Computed values

| Formula | Case | Theory | Remark | Result |
|---|---|---|---|---|
| the gas-phase ion-pair formation e⁻ + CH2FCHF2 → CHF2CHF⁺ + H⁻ + e⁻ | parent molecule: 1,1,2-trifluoroethane | r2SCAN-D4//ωB97X-D3(BJ) | not checked against measurements | thermochemical threshold energy at 0 K 12.76 eV |
| homogeneous gas reaction in which PtCl₂(CO)₂ and AlH(CH₃)₂ swap ligands to yield PtHCl(CO)₂ and Al(CH₃)₂Cl | - | CCSD(T)//ωB97X-D3(BJ) | not checked against measurements | reaction enthalpy at 298 K -151.6 kJ/mol |